Simulation summary

crystal, space group, functional, energy of formation [eV per atom]
rhombohedral Nb₄Rh, R-3m, DFT-PBEsol, -0.16